Compound & Symmetry & System & Theory & Remark & Result \\
\hline
bixbyite In2O3 & Ia-3 & F on O's site, charge +1, C1 symmetry, atom: the defect's F, with 4 In and 2 O as neighbours & HSE06 at r2SCAN's lattice & - & highest single-atom vibrational wavenumber with all other atoms frozen 356 cm-1 \\
hydroxylated monoclinic ZrO$_{2}$ ($\bar{1}$11) surface with a bridging OH density of 4.5 nm⁻² & - & MoO2Cl2 adsorbed on a full inhibitor layer of butanal (bound by butanal + H* → C4H9O*; 3.0 per nm²), less one molecule per cell,, 1.33 nm² supercell & transition-state theory on HSE06-D3(BJ)//r2SCAN+rVV10 & not checked against measurements; with estimated vibrations & Arrhenius activation energy of molecular desorption at 400 °C 2.44 eV; lg(k$_{des}$/s⁻¹), molecular desorption, T = 250 °C -4.8; lg(k$_{des}$/s⁻¹), molecular desorption, T = 400 °C 0.4; lg(k$_{des}$/s⁻¹), molecular desorption, T = 550 °C 3.7 \\
wurtzite AlN & P63mc & In on Al's site, neutral, averaged over directions & HSE06 (partly with r2SCAN force constants) + T-matrix and Boltzmann transport & the same calculation in r2SCAN missed its lab check & κ$_{L}$ at room temperature with 1 × 10¹⁷ defects/cm³ 338 W m⁻¹ K⁻¹; phonon thermal conductivity at room temperature and a defect density of 1 × 10¹⁸ cm⁻³ 324 W m⁻¹ K⁻¹; lattice thermal conductivity at room temperature for a defect concentration of 1 × 10¹⁹ cm⁻³ 262 W m⁻¹ K⁻¹; phononic thermal conductivity at room temperature with 1 × 10²⁰ defects per cubic centimeter 139 W m⁻¹ K⁻¹; phonon heat conductivity for 1 × 10²¹ defects per cubic centimeter at room temperature 43.0 W m⁻¹ K⁻¹ \\
Si$_{2}$H$_{6}$* → SiH$_{3}$SiH$_{2}$* + H* on the Si-terminated NbSi$_{2}$(10$\bar{1}$2) surface & - & - & harmonic transition-state theory on rev-vdW-DF2 & this method missed its lab check on barriers; it probably has a faster way to split & log10 of the forward rate constant in s⁻¹ at 200 °C 13.0; log10 of the forward rate constant in s⁻¹ at 300 °C 13.1; log10 of the forward rate constant in s⁻¹ at 400 °C 13.1; common logarithm of the rate constant of the back reaction in s⁻¹ per site, at 300 °C and unit coverages 5.1; log10 of the reactive sticking coefficient at 300 °C 0.0 \\
a single Cu adatom on Si(111), with one H on each top Si atom & - & - & r2SCAN+rVV10 & - & nearest-neighbour distance to H at the saddle point for the most facile hop 1.68 Å; saddle-point height over the outermost atom of the clean surface, lowest-energy hopping path -0.29 Å; net atomic charge from Bader analysis at the saddle of the easiest hop 0.35 e; unsigned Hirshfeld spin moment of the adatom in the transition state for the easiest hop 0.03 Bohr magnetons \\
La2PI2 & P-3m1 & r2SCAN structure & r²SCAN & without dispersion, so weakly bound layers or chains may lie too far apart & mean Fermi velocity v$_{F}$ 5.19 ×10⁵ m/s \\
amorphous InGaZnO_x (In/Ga/Zn molar ratio 1/3/2) & - & O atom (bonded to 1 In, 1 Ga and 2 Zn at 1.93 to 2.26 Å), melt-quench model no. 2, without defects & r2SCAN with semicore states & such values missed their lab check; a learned potential made the glass & NQCC C_Q for ¹⁷O -3.35 MHz \\
a free-standing (101) film of 12 cation layers cut from polar orthorhombic (Pca21) HfO2 & - & polar axis c, with 1 × (OH⁻ added on the positive face and H⁺ added on the negative face) per 36 Å² cell & r2SCAN+rVV10 & not checked against measurements; sensitive to the arrangement of H; the k-mesh can miss a band edge & ionization potential (IP) on the positive-polarization side 6.32 eV; IP on the negative side of the polarization 5.92 eV; EA (positive polar face) 2.04 eV; electron affinity χ of the negatively poled surface 1.64 eV; theoretical E$_{gap}$ (counting any surface states) 4.27 eV \\
gaseous Ta(vinyl)Cl4⁻ & - & doublet, anion of: tetrachloro(vinyl)tantalum & ωB97X-D3(BJ) & - & least positive Hirshfeld spin population of any chlorine atom 0.01; highest Hirshfeld atomic spin density on any Cl atom 0.07 \\
the reaction RuF5* + Si(CH3)3* → RuF4* + SiF(CH3)3* on Ru(0001) & - & - & harmonic transition-state theory on rev-vdW-DF2 & this method missed its lab check on barriers; a lower minimum lies just before the saddle; further bonds break past the saddle & log10 k$_{fwd}$ (s⁻¹ per site, unit coverages) at 200 °C 7.6; log10 k$_{fwd}$ (s⁻¹ per site, unit coverages) at 300 °C 8.5; log10 k$_{fwd}$ (s⁻¹ per site, unit coverages) at 400 °C 9.2 \\
the reaction SiCl4* → SiCl3* + Cl* on Co/Si-terminated CoSi2(110) & - & - & rev-vdW-DF2 & not checked against measurements & ΔE$_{rxn}$ (species adsorbed separately) -0.99 eV \\
the gas-phase reaction AuMe(CO) → AuMe + CO & - & - & CCSD(T)//PBE0-D3(BJ) & - & bond dissociation enthalpy at 298 K 128.1 kJ mol⁻¹ \\
amorphous SiO$_{2}$ with 4.1×10¹⁴ OH/cm² & - & reaction iPrOH → OiPr* + H* (by O-H scission, opening one of the surface's Si-O bonds; iPrOH = isopropanol), 1.45 nm² periodic slab, gas held at 10 Pa & transition-state theory on rev-vdW-DF2//r2SCAN+rVV10 & this method missed its lab check on sticking probabilities; a higher saddle may lie on the way; a lower path may exist; one patch of a glass that a learned potential made; the slab has a lower form; with estimated vibrations & Arrhenius activation energy at 250 °C, relative to the adsorbed state 1.32 eV; log10(k/s⁻¹) from the adsorbed state at 250 °C 0.3; log10 of the reverse rate constant in s⁻¹ at 250 °C 2.6; log10(forward TOF / s⁻¹) at 250 °C, without the back reaction -3.4 \\
a-InGaZnO (In:Ga:Zn = 2:1:2) with one O atom replaced by N & - & parent site O, CN = 3: Zn (1.97 Å), In (2.04 Å), In (2.09 Å) & r²SCAN & a learned potential made the glass; not checked against measurements, and a related check on crystals missed; the RPA puts such levels lower in energy; one site in one model; in a larger cell the conduction band may take its electrons & (+/-) defect level below the bottom of the conduction band 0.22 eV \\
a-InGaZnO$_{4}$ model prepared by cooling at 3 K/ps & - & In atom (bonded to 6 O at 2.07 to 2.38 Å), melt-quench model no. 3, without defects & r²SCAN & such values missed their lab check, which had only other elements; a learned potential made the glass & ¹¹⁵In nuclear quadrupole coupling constant (C_Q) -98 MHz; EFG asymmetry parameter η 0.86 \\
a-HfO$_{2}$-coated a-InGaZn$_{4}$O$_{7}$ & - & added N atom (bonded to 1 H at 1.02 Å, 1 Ga at 1.91 Å, 1 Zn at 2.02 Å and 1 Hf at 2.16 Å; 0.7 Å into the amorphous InGaZn4O7 from the interface) at an O vacancy with added NH (charge 0; 1.2 Å into the amorphous InGaZn4O7 from the interface) in a stack & HSE & one small model of the interface & N IAO charge (ground state) -1.06 e \\
Zr$_{4}$Al$_{3}$ & P6/mmm, #191 & V$_\text{Al}$ center & PBEsol + dilute-defect thermodynamics with r2SCAN vibrations & the same calculation in r2SCAN missed its lab check on diffusion in compounds & log10 c$_{eq}$ (per lattice site) at 400 °C, stoichiometric composition -15.2; base-10 logarithm of the equilibrium number of defects per lattice site at 400 °C in off-stoichiometric material with 0.2 at.% excess aluminum -19.1; base-10 logarithm of the equilibrium number of defects per lattice site at 400 °C in off-stoichiometric material with 0.2 at.% excess zirconium -11.2 \\
4H-SiC & P6$_{3}$mc, #186 & nearest-neighbor F$_\text{i}$–V$_\text{Si}$ pair, 4H polytype, charge 0, spin 3/2, on the hexagonal site of Si, about Cs symmetry, nucleus: Si with 4 C at 1.83 to 1.90 Å, 1.83 Å from the atom with the most spin, mean of 4 alike & r2SCAN on HSE06 geometries & a state with opposed spins is lower; not HSE06's ground state; the isotropic part lacks core polarization & isotropic HFCC of ²⁹Si 11.9 MHz; anisotropic HF interaction constant b for ²⁹Si (defined by A∥ = a + 2b) 0.15 MHz \\
indium zinc oxide (amorphous, 2 In per 1 Zn) & - & Zn atom (bonded to 5 O; 3.92 Å from the defect) at an O vacancy (charge +2; the missing O was bonded to 1 In and 3 Zn; nearest metals Zn at 2.0 Å, Zn at 2.0 Å, Zn at 2.3 Å, In at 2.7 Å and In at 3.3 Å) & LAK on r2SCAN geometries & such values missed their lab check; a learned potential made the glass & QCC C_Q for Zn-67 8.2 MHz \\
loss of H⁺ from the neutral complex [ZrF(OH)$_{3}$(H$_{2}$O)$_{2}$] to give [ZrF(OH)$_{4}$(H$_{2}$O)]⁻ in water & - & - & ωB97M-V/C-PCM//B3LYP-D4 with no outer waters and a literature proton hydration energy & the same calculation in ωB97M-V/SMD missed its lab check & pK_a at 25 °C 7.8 \\
Nb adatom on Nb(1 ML)/W(110), pseudomorphic & - & - & r2SCAN+rVV10 & not checked against measurements; the added element's arrangement is assumed & hopping barrier along the easiest diffusion direction 0.288 eV \\
the gas-phase reaction HfEtCl3 → HfEtCl2 + Cl & - & - & a collision-limit estimate on r2SCAN-D4//PBE0-D3(BJ) & not checked against measurements & upper bound on log10(k∞/s⁻¹) at 200 °C -40.7; upper bound on log10(k∞/s⁻¹) at 300 °C -30.6; upper bound on log10(k∞/s⁻¹) at 400 °C -23.5 \\
clean AlN(0001)-(2×2) surface with Al adatoms & - & neutral In atom on Al's site, 1.00 nm² supercell & HSE06-D3(BJ)//r2SCAN+rVV10 & its k-points omit Γ, so the gap may be too wide & theoretical gap of the thin slab with its surface states (with In in the fifth atomic layer) 1.83 eV; highest occupied level of the slab (with In in the fifth atomic layer, relative to vacuum) -4.62 eV; lowest unoccupied level of the slab (with In in the fifth atomic layer, relative to vacuum) -2.79 eV \\
the aqueous equilibrium [Si(C2H4NO2)(OH)5]²⁻ + C2H5NO2 ⇌ [Si(C2H4NO2)2(OH)4]²⁻ + H2O & - & ligand, in any protonation state: glycinate & ωB97M-V/SMD//B3LYP-D4 with 12 explicit outer waters plus a DLPNO-CCSD(T) correction found without them & not checked against measurements, and ωB97M-V/SMD's mean absolute error on binding constants is 1.8 log units & log K at 25 °C -0.7 \\
gas-phase dissociation dmap → (CH3)2NCH2CHCH3 + O & - & parent molecule: 1-dimethylamino-2-propoxyl radical & ωB97M-V//ωB97X-D3(BJ) & not checked against measurements & bond strength (BDE, 0 K) 4.07 eV \\
a vacancy of Ga at the 180° domain wall on (10-10) in wurtzite GaN & - & the zigzag inversion boundary IDB*, charge -3, one defect per 99 Å² of wall, wall moving held flat & PBEsol on r2SCAN+rVV10 geometries & not checked against measurements; uncorrected for its images' field, which can attract the wall & easier-direction activation barrier for a domain-wall step across the defect 1.986 eV; activation energy for the domain wall to step through the defect (harder direction) 2.909 eV; overall DW propagation barrier across the defect site (easier direction) 3.969 eV; largest overall uphill energy for the domain wall to get past the defect, harder of the two directions 4.018 eV \\
Ir & Fm$\bar{3}$m, #225 & manganese on an iridium site at a coherent twin boundary (CTB) on (111) & r²SCAN & - & μ(Mn) at the nearest site to the fault plane 3.47 Bohr magnetons; m_Mn away from the fault (bulk-like site) 3.41 Bohr magnetons \\
gas-phase reaction ZnHMe → Zn + CH4 & - & - & r2SCAN-D4//PBE0-D3(BJ) & not checked against measurements & reaction enthalpy at 298 K -20.0 kJ mol⁻¹ \\
gaseous Ru(SiH3)2(CO)4 & - & - & ωB97X-D3(BJ) & - & molecular dipole moment 2.19 D \\
zincblende Si$_{0.5}$Ge$_{0.5}$ & - & nearest-neighbor V$_\text{Si}$–B$_\text{Ge}$ pair, an ordered alloy, charge -1, spin 1, about C3v symmetry, nucleus: Ge with 4 Si at 2.40 to 2.41 Å, 4.08 Å from the atom with the most spin, mean of 3 alike & DD-PBE0 on HSE06 geometries & the ground state is unsure; the isotropic part lacks core polarization & a$_{iso}$(⁷³Ge) -4.00 MHz; ⁷³Ge axial hyperfine parameter b (defined by A∥ = a + 2b) -0.77 MHz \\
unpassivated (010)-oriented NiSi (Pnma axes, with b the smallest lattice constant) & - & RuO4 adsorbed, 1.13 nm² periodic slab, gas held at 10 Pa & transition-state theory on r2SCAN+rVV10 & not checked against measurements; the adsorbed molecule has a nearly broken bond; the slab has a lower form & log10 of the equilibrium fractional coverage by the intact molecule at 250 °C, ignoring reactions 0.0 \\
Ta$_{2}$OsB$_{2}$ & P4/mnc, #128 & cell and coordinates from the r²SCAN meta-GGA & r2SCAN+SOC + Boltzmann transport with a constant mean free path & not checked against measurements & orbital MR (B ⊥ I, Bλ = 100 T nm, three-axis average) 2.8 %; orbital MR (B ⊥ I, Bλ = 1000 T nm, three-axis average) 80 %; relative resistivity change from orbital motion in a longitudinal magnetic field, averaged over three axes at Bℓ = 100 T nm 1.1 %; relative resistivity change from orbital motion in a longitudinal magnetic field, averaged over three axes at Bℓ = 1000 T nm 20 % \\